Q: What does PBEsol give for an YScIrZn(110) slab (space group F-43m, cubic) (4.7 Å thick film)?
A: The specific surface energy is 1.1 J m-2.

Q: What does HSEsol give for an Ag3Zn4Al4(100) slab (space group P-1, triclinic) (9.4 Å thick film) (remark: doubtful: it includes the strain energy of another functional's geometry)?
A: The specific surface energy is 1.1 J m-2.

Q: What does PET-OMAD-S (machine-learned potential) give for the (010) surface of Ag2Te2S (space group C2/m) (4.2 Å film)?
A: The specific surface energy is 0.3 J m-2.

Task: estimate the PBEsol result for the (100) surface of Mg3SSe2 (space group Immm) (7.6 Å film).
Answer: specific surface energy 0.8 J m-2

Q: What does LDA give for a V4Rh5(110) slab (space group I4/mmm, tetragonal) (11.3 Å thick film) (remark: doubtful: it includes the strain energy of another functional's geometry)?
A: The specific surface energy is 3.4 J m-2.

Q: What does BEEF-vdW give for a Cs2IrClBr5(100) slab (space group I4mm, tetragonal) (14.7 Å thick film) (remark: doubtful: it includes the strain energy of another functional's geometry)?
A: The specific surface energy is 0.2 J m-2.

Task: estimate the BEEF-vdW result for an Au3Ag2In2(100) slab (space group C2/m, monoclinic) (5.9 Å thick film) (remark: doubtful: it includes the strain energy of another functional's geometry).
Answer: specific surface energy 0.5 J m-2

Task: estimate the PBEsol result for a Lu2TlF7(100) slab (space group Cmmm, orthorhombic) (3.4 Å thick film).
Answer: specific surface energy 0.5 J m-2

Q: What does r2SCAN+SOC give for a Ta2W(001) slab (space group I4/mmm, tetragonal) (19.5 Å thick film)?
A: The specific surface energy is 2.9 J m-2.

Q: What does PBEsol give for a SrCoNi2(11-20) slab (space group R-3m, rhombohedral) (8.0 Å thick film)?
A: The specific surface energy is 1.5 J m-2.

Task: estimate the PBEsol result for a MgVO3(010) slab (space group Cmcm, orthorhombic) (20.3 Å thick film).
Answer: specific surface energy 0.8 J m-2

Q: What does LDA give for a Fe4Ni(10-11) slab (space group R-3m, rhombohedral) (4.2 Å thick film) (remark: doubtful: it includes the strain energy of another functional's geometry)?
A: The specific surface energy is 3.0 J m-2.

Q: What does LDA give for an ordered ZrIn0.5Al0.5(100) slab (space group I-4m2, tetragonal) (8.3 Å thick film) (remark: doubtful: it includes the strain energy of another functional's geometry)?
A: The specific surface energy is 1.8 J m-2.

Q: What does MACE-MPA-0 (machine-learned potential) give for a Ti6CO2(001) slab (space group Pnnm, orthorhombic) (8.9 Å thick film)?
A: The specific surface energy is 1.9 J m-2.

Task: estimate the HSE06 result for an ordered Ga0.4Al0.6As0.2Sb0.8(010) slab (space group Cm, monoclinic) (8.6 Å thick film).
Answer: specific surface energy 0.6 J m-2

Q: What does HISS give for a Ti4Ru5Sn(101) slab (space group P4/mmm, tetragonal) (9.0 Å thick film) (remark: doubtful: it includes the strain energy of another functional's geometry)?
A: The specific surface energy is 3.1 J m-2.

Task: estimate the LDA result for a Mg3Y3IrPt2(10-10) slab (space group P-62m, hexagonal) (18.9 Å thick film) (remark: doubtful: it includes the strain energy of another functional's geometry).
Answer: specific surface energy 1.5 J m-2

Task: estimate the MACE-MPA-0 (machine-learned potential) result for the (110) surface of HoAu2In (space group Fm-3m) (4.9 Å film).
Answer: specific surface energy 0.7 J m-2

Q: What does LDA give for the (001) surface of low-temperature orthorhombic NaCN (space group Pmmn) (9.7 Å film) (remark: doubtful: it includes the strain energy of another functional's geometry)?
A: The specific surface energy is 0.6 J m-2.

Q: What does PBEsol give for a TaPt(110) slab (space group P4/nmm, tetragonal) (14.2 Å thick film)?
A: The specific surface energy is 2.2 J m-2.

Q: What does SevenNet-0 (machine-learned potential) give for a SrHfIr2Al(100) slab (space group I-4m2, tetragonal) (4.2 Å thick film)?
A: The specific surface energy is 1.1 J m-2.

Task: estimate the SG4 result for an Ir3Pt(110) slab (space group P4/mmm, tetragonal) (5.8 Å thick film) (remark: doubtful: it includes the strain energy of another functional's geometry).
Answer: specific surface energy 3.1 J m-2

Task: estimate the r²SCAN result for a ScAuSn(10-10) slab (space group P6_3mc, hexagonal) (3.9 Å thick film).
Answer: specific surface energy 1.4 J m-2

Q: What does PBEsol give for the (11-20) surface of CaZnPH (space group R-3m) (9.9 Å film)?
A: The specific surface energy is 0.8 J m-2.

Q: What does HISS give for the (101) surface of B11 TiAg (space group P4/nmm) (5.4 Å film) (remark: doubtful: it includes the strain energy of another functional's geometry)?
A: The specific surface energy is 1.8 J m-2.

Q: What does PET-OMAD-S (machine-learned potential) give for an Au5Ga2Ge2(110) slab (space group C2/m, monoclinic) (10.5 Å thick film)?
A: The specific surface energy is 0.6 J m-2.

Task: estimate the SevenNet-0 (machine-learned potential) result for the (110) surface of K2IrCl2Br4 (space group C2/m) (11.5 Å film).
Answer: specific surface energy 0.0 J m-2

Task: estimate the PBEsol result for a V4Cr3(010) slab (space group Cm, monoclinic) (5.8 Å thick film).
Answer: specific surface energy 3.5 J m-2

Task: estimate the vdW-DF-C09 result for an YNbSi(100) slab (space group I4/mmm, tetragonal) (7.9 Å thick film) (remark: doubtful: it includes the strain energy of another functional's geometry).
Answer: specific surface energy 2.2 J m-2

Task: estimate the PBEsol result for a β-diantimony tetroxide(001) slab (space group C2/c, monoclinic) (3.9 Å thick film).
Answer: specific surface energy 1.0 J m-2

Task: estimate the SevenNet-l3i5 (machine-learned potential) result for the (110) surface of MnCo2Al (space group Fm-3m) (4.0 Å film).
Answer: specific surface energy 2.1 J m-2

Task: estimate the PET-OMat-S (machine-learned potential) result for the (11-20) surface of V4N2PAs (space group P-6m2) (7.5 Å film).
Answer: specific surface energy 1.6 J m-2